Calculated properties

crystal  system  functional  result
otherwise H-covered Si(001) with a (2×1) reconstruction  reaction PH2* + H* → PH* + H2(g) (elimination from an adsorbed fragment; the group's H leaves with the other site's H) at the two atoms of one dimer (Ge-PH2 and Ge-H), 2.36 nm² surface cell  r²SCAN+rVV10  transition-state interatomic distance of the H–H bond made in the reaction 0.78 Å; transition-state interatomic distance of the P–H bond broken in the reaction 2.34 Å; transition-state interatomic distance of the Ge–H bond broken in the reaction 2.45 Å; lower bound on the TS imaginary frequency 282 cm⁻¹
H-covered Si(001)-2×1  reaction H* + H* → H2(g) (recombinative desorption) at the two atoms of one dimer (Si-H and Si-H), 2.36 nm² cell  r²SCAN+rVV10  transition-state interatomic distance of the H–H bond made in the reaction 0.96 Å; TS bond length of the shorter of the two Si–H bonds that are cleaved 1.69 Å; transition-state interatomic distance of the Si–H bond broken in the reaction, larger of two values 2.12 Å; lower bound on the TS imaginary frequency 834 cm⁻¹
α-cristobalite SiO2(101) with 4.9 single silanols per nm²  reaction O-Ta(NMe2)4* + H → O-Ta(NMe2)3(NMeCH2)* + H2 (hydrogen abstraction by a radical; following O-H* + Ta(NMe2)5 → O-Ta(NMe2)4* + HNMe2; the grafted Ta is bonded to one O of the surface), 1.63 nm² cell  r²SCAN+rVV10  transition-state interatomic distance of the H–H bond made in the reaction 1.17 Å; transition-state interatomic distance of the C–H bond broken in the reaction 1.20 Å; lower bound on the TS imaginary frequency 601 cm⁻¹